Zn in place of one Si atom 3.3 Å below the Ni/Si-terminated NiSi(010) surface, axes b < a < c / BEEF-vdW on rescaled rev-vdW-DF2 geometries (remark: the same calculation in rev-vdW-DF2 missed its lab check on pure metals) / Zn-for-Si substitution energy vs. solid zinc and silicon: 0.60 eV / segregation energy relative to the equivalent site 5.0 Å below the surface (negative if this site is favored): -0.07 eV
Sc in place of one Mo atom 4.0 Å below the stepped Mo(321) surface / RPBE on rescaled rev-vdW-DF2 geometries (remark: the same calculation in rev-vdW-DF2 missed its lab check on pure metals) / Sc-for-Mo substitution energy vs. solid scandium and molybdenum: -0.02 eV
Rh-substituted NbSi2(10-12) (Si-terminated, one Si → Rh, site depth 4.1 Å) / BEEF-vdW on rescaled rev-vdW-DF2 geometries (remark: the same calculation in rev-vdW-DF2 missed its lab check on pure metals) / Rh-for-Si substitution energy vs. solid rhodium and silicon: 1.39 eV
one Co atom replacing an N atom in the topmost plane of the TiN(100) surface, structural relaxation displaces cobalt from the site / r²SCAN+rVV10 on rescaled rev-vdW-DF2 geometries (remark: the same calculation in rev-vdW-DF2 missed its lab check on pure metals; a lower state may have been missed) / substitution energy (Co taken from ferromagnetic solid Co, N returned to gaseous NH3 minus 3/2 H2): 3.67 eV
Ni in place of one Ti atom 1.0 Å below the Si-terminated C49-TiSi2(021) surface, axes a < c < b / RPBE on rescaled rev-vdW-DF2 geometries (remark: the same calculation in rev-vdW-DF2 missed its lab check on pure metals; the real surface would probably be partly covered by its own adatoms) / substitution energy relative to bulk Ti and ferromagnetic bulk Ni: 1.16 eV / segregation energy relative to the equivalent site 4.5 Å below the surface (negative if this site is favored): -1.19 eV
single Pd-for-Ir substitution 0.8 Å under the terminating Si plane of IrSi(011), unit cell with b < a < c / RPBE on rescaled rev-vdW-DF2 geometries (remark: the same calculation in rev-vdW-DF2 missed its lab check on pure metals) / Pd-for-Ir substitution energy vs. solid palladium and iridium: -0.27 eV / segregation energy relative to the equivalent site 3.5 Å below the surface (negative if this site is favored): -0.20 eV
Pd_Mo defect 4.6 Å beneath the Si-terminated hexagonal MoSi2(10-11) surface / RPBE on rescaled rev-vdW-DF2 geometries (remark: the same calculation in rev-vdW-DF2 missed its lab check on pure metals) / Pd-for-Mo substitution energy vs. solid palladium and molybdenum: 1.37 eV
Ta atom occupying an W site in amorphous W36Si14N50, arithmetic mean over sites / DFT-r2SCAN (remark: not checked against measurements; a learned potential made the glass) / E_sub (vs. bulk Ta and bulk W): -1.32 eV
Zn atom occupying an W site in amorphous W50Si20N30, arithmetic mean over sites / RPBE on r²SCAN geometries (remark: not checked against measurements; a learned potential made the glass; the glass settled further at some sites) / E_sub (vs. bulk Zn and bulk W): 1.03 eV
Sc in place of one Ir atom 4.4 Å below the Al/Ir-terminated IrAl(110) surface / RPBE on rescaled rev-vdW-DF2 geometries (remark: the same calculation in rev-vdW-DF2 missed its lab check on pure metals) / Sc-for-Ir substitution energy vs. solid scandium and iridium: 1.36 eV
Be atom occupying an Ti site in amorphous Ti42Si8N50, arithmetic mean over sites / DFT-r2SCAN (remark: not checked against measurements; a learned potential made the glass) / E_sub (vs. bulk Be and bulk Ti): 1.37 eV
single Sb-for-Si substitution 2.1 Å under the terminating Sc plane of ScSi(010), c < a < b setting / RPBE on rescaled rev-vdW-DF2 geometries (remark: the same calculation in rev-vdW-DF2 missed its lab check on pure metals) / ΔE for host + SbH3(g) → host with Sb in place of one Si + 3/2 H2(g) + Si(s): -0.23 eV
one palladium atom incorporated on the aluminum sublattice of RhAl at 2.2 Å below the Al/Rh-terminated (110) face / r²SCAN+rVV10 on rescaled rev-vdW-DF2 geometries (remark: the same calculation in rev-vdW-DF2 missed its lab check on pure metals) / Pd-for-Al substitution energy vs. solid palladium and aluminum: 2.92 eV / segregation energy relative to the equivalent site 4.3 Å below the surface (negative if this site is favored): 0.13 eV
P in place of one Ru atom in the top plane of the Ru(10-11) surface / RPBE on rescaled rev-vdW-DF2 geometries (remark: the same calculation in rev-vdW-DF2 missed its lab check on pure metals) / ΔE for host + PH3(g) → host with P in place of one Ru + 3/2 H2(g) + Ru(s): -1.58 eV / segregation energy relative to the equivalent site 4.4 Å below the surface (negative if this site is favored): -2.23 eV
Sn atom occupying an Zr site in amorphous Ni50Zr50, arithmetic mean over sites / PBEsol on r²SCAN geometries (remark: not checked against measurements; a learned potential made the glass; only 2 sites gave a value) / E_sub (vs. bulk Sn and bulk Zr): -0.56 eV
one magnesium atom incorporated on the silicon sublattice of Ti5Si3 at 5.1 Å below the Si/Ti-terminated (0001) face / RPBE on rescaled rev-vdW-DF2 geometries (remark: the same calculation in rev-vdW-DF2 missed its lab check on pure metals; run without spin, though it may be magnetic) / Mg-for-Si substitution energy vs. solid magnesium and silicon: 3.33 eV
Ni in place of one Si atom in the top plane of the Co/Si-terminated CoSi2(110) surface, Ni relaxes off the site / RPBE on rescaled rev-vdW-DF2 geometries (remark: the same calculation in rev-vdW-DF2 missed its lab check on pure metals; metastable, as the impurity lies lower away from the site) / substitution energy relative to bulk Si and ferromagnetic bulk Ni: 0.40 eV / segregation energy relative to the equivalent site 3.8 Å below the surface (negative if this site is favored): -0.50 eV
Rh in place of one Co atom 4.1 Å below the Al/Co-terminated CoAl(110) surface / rev-vdW-DF2 (remark: this method missed its lab check on pure metals) / Rh_Co defect formation energy (μ_Rh from solid Rh, μ_Co from ferromagnetic bulk Co): -0.77 eV
Hf in place of one Si atom 0.4 Å below the Si-terminated ZrSi2(021) surface, axes c < a < b / r²SCAN+rVV10 on rescaled rev-vdW-DF2 geometries (remark: the same calculation in rev-vdW-DF2 missed its lab check on pure metals) / Hf-for-Si substitution energy vs. solid hafnium and silicon: 1.71 eV / segregation energy relative to the equivalent site 5.3 Å below the surface (negative if this site is favored): -0.62 eV
one Ir atom filling a monovacancy 4.6 Å beneath the W(100) surface / RPBE on rescaled rev-vdW-DF2 geometries (remark: the same calculation in rev-vdW-DF2 missed its lab check on pure metals) / Ir-for-W substitution energy vs. solid iridium and tungsten: 0.50 eV
Sb atom occupying an Ta site in amorphous Ir45Ta55, arithmetic mean over sites / PBEsol on r²SCAN geometries (remark: not checked against measurements; a learned potential made the glass; only 2 sites gave a value) / E_sub (vs. bulk Sb and bulk Ta): 0.91 eV
hydrogen incorporated substitutionally at one lattice site 5.2 Å into ferromagnetic nickel from its (100) surface, H relaxed to one side of the vacancy, including the energy of vacancy formation / BEEF-vdW on rescaled rev-vdW-DF2 geometries (remark: the same calculation in rev-vdW-DF2 missed its lab check on pure metals) / replacement energy of Ni by H, with ½ H2(g) as the H source and ferromagnetic solid Ni as the Ni reservoir: 1.48 eV
Sb atom occupying an Ta site in amorphous TaB2, arithmetic mean over sites / RPBE on r²SCAN geometries (remark: not checked against measurements; a learned potential made the glass) / E_sub (vs. bulk Sb and bulk Ta): 5.08 eV
one Sc atom filling a monovacancy 2.3 Å beneath the Pd(111) surface / RPBE on rescaled rev-vdW-DF2 geometries (remark: the same calculation in rev-vdW-DF2 missed its lab check on pure metals) / Sc-for-Pd substitution energy vs. solid scandium and palladium: -3.93 eV / segregation energy relative to the equivalent site 4.5 Å below the surface (negative if this site is favored): -0.28 eV
Ge atom occupying an Ta site in amorphous Ta39Al14N47, arithmetic mean over sites / PBEsol on r²SCAN geometries (remark: not checked against measurements; a learned potential made the glass) / E_sub (vs. bulk Ge and bulk Ta): 2.49 eV
Be atom occupying an Ti site in amorphous Ti38B25N37, arithmetic mean over sites / DFT-r2SCAN (remark: not checked against measurements; a learned potential made the glass) / E_sub (vs. bulk Be and bulk Ti): 1.82 eV